First-principles data

With CHGNet 0.3.0 (machine-learned potential), we obtain for MnIrCoSn (F-43m) (+1% uniaxial strain along [110]) a strain energy of -0.031 meV per atom and a uniaxial stress (+ tensile, − compressive) of -0.128 GPa.